Calculated properties

| compound | symmetry | theory | V/N [Å³ per atom] |
|---|---|---|---|
| Li7CuMg48Sc8O64 | I4/mmm | r2SCAN meta-GGA | 9.4 |
| ScTi₂TaRu₄ | P4/mmm | r2SCAN meta-GGA | 15.2 |
| LuGa₇Al₈As₈P₈ | P1 | r²SCANh | 22.0 |
| CdSb4Te7 | P-3m1 | HSE06+D3 | 29.7 |